DFT results

## tetragonal Sc₃RhNi₂ (P4/mmm)
PBEsol results
lowest zone-centre optic mode frequency (negative when imaginary): 94.82 cm-1
ρab (phonon-limited, 300 K): 10.61 μΩ cm
c-axis electron-phonon resistivity at 300 K: 7.429 μΩ cm
λ: 0.204
conduction-electron mean free path at 300 K: 11.22 nm

## tetragonal ordered Ge₀.₁Si₀.₉ (I4̄)
GFN1-xTB (tight binding) results
lowest zone-centre optic mode frequency (negative when imaginary): 123.9 cm-1

## orthorhombic NbMo₄Si (Amm2), under uniaxial strain of +2% in the [001] direction
PET-OMat-S (machine-learned potential) results
lowest zone-centre optic mode frequency (negative when imaginary): 82.72 cm-1

## rhombohedral TlFeB₂O₆ (R3̄)
HSE06 results
remark: not the ground state
lowest zone-centre optic mode frequency (negative when imaginary): 142.8 cm-1

## tetragonal CuGa₃As₂Te₂ (P4̄m2), +1% biaxial strain in (110), no Poisson relaxation
PET-OMat-S+D3(BJ) (machine-learned potential) results
lowest zone-centre optic mode frequency (negative when imaginary): 49.79 cm-1

## Sb4Se3 (R-3m)
PET-OMat-S+D3(BJ) (machine-learned potential) results
lowest zone-centre optic mode frequency (negative when imaginary): 30.50 cm-1

## Re2CoSn3 (Cmmm)
SevenNet-0 (machine-learned potential) results
lowest zone-centre optic mode frequency (negative when imaginary): -60.82 cm-1

## Ba3CaTe4 (P4/mmm)
PET-OMAD-S+D3(BJ) (machine-learned potential) results
lowest zone-centre optic mode frequency (negative when imaginary): 27.28 cm-1

## tetragonal CdSiN₂ (I4̄2d)
LDA results
lowest zone-centre optic mode frequency (negative when imaginary): 127.7 cm-1
mean clamped-ion dielectric constant: 5.715
direction-averaged n(0): 2.390
birefringence (ne − no): -0.073

## ZrPtSSe3 (P3m1), +2.25% biaxial strain in the (0001) plane, other dimensions held
rVV10 results
lowest zone-centre optic mode frequency (negative when imaginary): 24.27 cm-1

## orthorhombic Cu₂HgGeS₂Te₂ (Fmm2), under biaxial strain of -1.6% in the (010) plane
r²SCAN results
lowest zone-centre optic mode frequency (negative when imaginary): 23.20 cm-1

## NiCu3 (Pm-3m), on the lattice of NiPt3
PBEsol results
lowest zone-centre optic mode frequency (negative when imaginary): 104.4 cm-1

## trigonal ordered Cd₀.₇₅Hg₀.₂₅S₀.₅Te₀.₅ (P3m1), under uniaxial strain of -1% in the [0001] direction
PBEsol results
lowest zone-centre optic mode frequency (negative when imaginary): 18.45 cm-1

## Ca2MgPd2 (Immm)
r²SCAN results
lowest zone-centre optic mode frequency (negative when imaginary): 94.90 cm-1

## rhombohedral SrBi₂HfO₆ (R3), under 9 GPa
HSE06 results
lowest zone-centre optic mode frequency (negative when imaginary): 89.87 cm-1

## orthorhombic Ni₃PtAl₄ (Pmmm)
PET-OMat-S (machine-learned potential) results
lowest zone-centre optic mode frequency (negative when imaginary): 53.70 cm-1

## monoclinic NaInSe₂ (C2)
PBEsol results
lowest zone-centre optic mode frequency (negative when imaginary): 45.74 cm-1

## Ta2CuAl3 (R-3m)
PBEsol results
lowest zone-centre optic mode frequency (negative when imaginary): 124.0 cm-1

## tetragonal NaGaPbO₄ (I4̄)
LDA results
remark: doubtful: it relaxed to a cell whose proportions differ from the given one's by over 8%
lowest zone-centre optic mode frequency (negative when imaginary): 143.7 cm-1

## cubic beryllium telluride (F4̄3m), applied [110]–[001] shear of +2.25%
PBEsol results
lowest zone-centre optic mode frequency (negative when imaginary): 463.7 cm-1
mean clamped-ion dielectric constant: 7.540
direction-averaged n(0): 2.746
expt.: unstrained BeTe (F-43m): refractive index = 2.65 (at 589 nm); unstrained BeTe (zinc blende, F-43m): electronic permittivity = 7 (298 K, infrared reflection)

## tetragonal K₂MgGeS₄ (I4̄2m)
PBEsol results
lowest zone-centre optic mode frequency (negative when imaginary): 90.05 cm-1
mean clamped-ion dielectric constant: 4.536
direction-averaged n(0): 2.130
birefringence (ne − no): 0.136

## orthorhombic Si₂Ge₃C (Imm2), under biaxial strain of -0.5% in the (001) plane
HSE06 results
lowest zone-centre optic mode frequency (negative when imaginary): 103.9 cm-1

## tetragonal LaPtGa₃ (I4mm)
PET-OMAD-S (machine-learned potential) results
lowest zone-centre optic mode frequency (negative when imaginary): 60.15 cm-1

## trigonal BaLaPd₂Sb₂ (P3̄m1)
PBEsol results
lowest zone-centre optic mode frequency (negative when imaginary): 34.24 cm-1

## Ba2MnZn2As2O2 (I4/mmm), +0.5% biaxial strain in the (001) plane
r²SCAN results
lowest zone-centre optic mode frequency (negative when imaginary): 60.92 cm-1

## MgSe2 (Pnnm), on the lattice of MgTe2
HSE06 results
lowest zone-centre optic mode frequency (negative when imaginary): -33.36 cm-1

## C2BrNO (P-1)
HSE06+D3 results
lowest zone-centre optic mode frequency (negative when imaginary): 32.25 cm-1

## tetragonal CeSnO₄ (P4/mmm), under biaxial strain of -3% in the (001) plane
rev-vdW-DF2 results
lowest zone-centre optic mode frequency (negative when imaginary): -279.8 cm-1

## cubic NbCu₃ (Pm3̄m)
optB88-vdW results
lowest zone-centre optic mode frequency (negative when imaginary): 95.78 cm-1

## tetragonal Mg₄RhCd (P4/mmm)
PBEsol results
lowest zone-centre optic mode frequency (negative when imaginary): 64.20 cm-1

## rhombohedral Zn₃InAlS₆ (R3m), constrained to the Zn₃GaAlS₆ lattice
PET-OMAD-S+D3(BJ) (machine-learned potential) results
lowest zone-centre optic mode frequency (negative when imaginary): 16.44 cm-1

## α-bismuth triselenide, -4.5% strain along the [0001] axis, no transverse cell relaxation
PET-OMAD-S+D3(BJ) (machine-learned potential) results
lowest zone-centre optic mode frequency (negative when imaginary): 50.33 cm-1